Formula, Space group, Case, Method, Remark, Result
MnCr2O8, P-3, parallel spin alignment, LDA, -, mean atomic volume 12 Å^3/atom
Nb2ReS3Se3, Cm, -, r²SCAN+SOC, doubtful: it includes the strain energy of another functional's geometry, formation energy per atom -1.0 eV/atom
La2Mn2O5, Pbam, -, MACE-MPA-0 (machine-learned potential), doubtful: it relaxed to a cell whose proportions differ from the given one's by over 8%, G_VRH 27.74 GPa; Hill Young's modulus E_H 73.58 GPa; Poisson's ratio (Voigt–Reuss–Hill average) 0.326; polycrystalline longitudinal sound velocity 4.376 km/s; S-wave velocity of the polycrystalline material 2.223 km/s; Debye temperature (elastic) 298.3 K
K2SnBr6, I4/m, lattice fixed to that of K2GeBr6, LAK, doubtful, harmonic mean of the directional hole effective masses 1.439 m_0
LaBiS, P4/nmm, -, LDA, doubtful, DOS within ~0.4 eV of E_F 0.216 states/eV per atom
ZrFe2Ge, Fm-3m, -, HSE06, -, formation energy per atom 0.1 eV/atom
Al6GaP4As3, R3m, -, WC, -, computed energy gap 1.0 eV
AuCoO2, P63/mmc, -0.75% uniaxial deformation along [0001], MS-PBEl, -, mean atomic volume 11 Å^3/atom
Co3PtNi2, P3m1, -, PBEsol, -, formation energy per atom 0.1 eV/atom
TiMn2Ga, Fm-3m, lattice fixed to that of TiRu2Ga, r2SCAN, doubtful, total magnetic moment per atom 1.2 μB per atom
Pb4GeSTe4, I4mm, -, PBEsol, -, cell length a 4.433 Å; lattice constant c 31.43 Å; crystallographic density D_x 7.766 g/cm3; average nearest-neighbor distance ⟨d_NN⟩ 2.979 Å
HfZr3Co4Pd4In4, P-43m, lattice fixed to that of HfZr3Co4Ni4In4, HSE06, -, total magnetic moment per atom 0.5 μB per atom
BaPb2Te3, P-3m1, -, PBEsol, -, m_e* 0.21 m_0
LiNbCoAl, F-43m, -0.8% uniaxial deformation along [110], LDA, -, computed energy gap 0.4 eV
Lu4SbSe3, I4/mmm, -, HSE06, -, mean atomic volume 24 Å^3/atom
ThPb, Pm-3m, -, r²SCAN+SOC, -, DOS within ~0.2 eV of E_F 1.207 states/eV per atom; ΔE (vs. P4/mmm phase) 80.38 meV per atom
SnBr2, Pnma, -1.5% uniaxial strain along [001], rev-vdW-DF2, -, mean atomic volume 31 Å^3/atom
NiAuIn, Imma, -, LDA, -, DOS within ~0.2 eV of E_F 0.459 states/eV per atom
LuVNO, P4/mmm, "biaxial ε_∥ = +3%, (001) plane", PET-OMat-S (machine-learned potential), -, E_strain 25.06 meV per atom; mean in-plane stress (negative in compression) 10.22 GPa
COS, R3m, at 8 GPa, HSE06+D3, -, computed energy gap 5.1 eV
MnRhPtNi, Pmmm, -, OFR2, -, DOS within ~0.2 eV of E_F 1.000 states/eV per atom; Fermi-surface average of v_F 3.024 10⁵ m/s; spin polarisation near the Fermi level 40.67 %; maximum local spin moment 3.273 μB
Cr2FeGaN, P4/mmm, -, PBEsol, -, formation energy per atom -0.4 eV/atom
Cd5OTe4, I-4m2, at 1.5 GPa, HSE06, -, computed energy gap 1.3 eV
C10H12O8, P-1, -, PET-OMat-S+D3(BJ) (machine-learned potential), -, lowest q = 0 optical phonon frequency ν_opt (minus sign if imaginary) 53.99 cm^-1
HfPdNiAl, P63mc, -, LDA, -, mean atomic volume 15 Å^3/atom
Fe3Co3PdNi5, Pmm2, at 12 GPa, EAM (force field), -, mean atomic volume 11 Å^3/atom
BeCd3Te3S, R3m, -, PBEsol, -, lowest q = 0 optical phonon frequency ν_opt (minus sign if imaginary) 38.08 cm^-1
Sc5Pt4Li, P4/mmm, "biaxial ε_∥ = -2.4%, (001) plane", PET-OMAD-S (machine-learned potential), -, mean atomic volume 18 Å^3/atom
CoSe, I4/m, -, r²SCAN+SOC, -, DOS within ~0.2 eV of E_F 0.737 states/eV per atom
Y2AuPd3, P4mm, +1.5% uniaxial deformation along [100], HISS, -, computed energy gap 0.0 eV
NaLaIn2I6, R3, -4.5% uniaxial deformation along [0001], SCAN, -, harmonic mean of the directional hole effective masses 1.626 m_0
Zr2CrIr2CuGa2, P-4m2, -, MACE-MPA-0 (machine-learned potential), -, lowest q = 0 optical phonon frequency ν_opt (minus sign if imaginary) 42.51 cm^-1